First-principles data

DFT (r2SCAN) predicts that the Ca-Ni compound Ca3Ni2 (R-3) has an average Ca Bader charge of 1.19 e and an average Ni Bader charge of -1.76 e.
DFT (r2SCAN) gives lithium tetraborate (I4_1cd) an average Li Bader charge of 0.92 e, an average B Bader charge of 2.43 e and an average O Bader charge of -1.65 e.
r2SCAN+rVV10 gives KZnNpSe3 (potassium zinc neptunium selenide) (Cmcm) an average K Bader charge of 0.83 e, an average Zn Bader charge of 0.70 e, an average Np Bader charge of 1.78 e and an average Se Bader charge of -1.10 e.
r2SCAN+rVV10 gives BiRbP2S6 (P2_1) an average Rb Bader charge of 0.84 e, an average Bi Bader charge of 1.45 e, an average P Bader charge of 1.36 e and an average S Bader charge of -0.83 e.
DFT (r2SCAN) predicts that Sc8GeSe4S3 (R-3m) has an average Sc Bader charge of 1.61 e, an average Ge Bader charge of -2.00 e, an average Se Bader charge of -1.46 e and an average S Bader charge of -1.69 e.
DFT (r2SCAN) predicts that the Cu-Ag-Au compound Cu2AgAu (Fm-3m) has an average Cu Bader charge of 0.27 e, an average Ag Bader charge of 0.00 e and an average Au Bader charge of -0.54 e.
DFT (r2SCAN) gives Zr2RhAs (zirconium rhodium arsenide) (Amm2) an average Zr Bader charge of 1.56 e, an average Rh Bader charge of -1.60 e and an average As Bader charge of -1.52 e.
DFT (r2SCAN) gives TlVO5Te (Pna2_1) an average Tl Bader charge of 0.84 e, an average V Bader charge of 2.30 e, an average Te Bader charge of 2.41 e and an average O Bader charge of -1.11 e.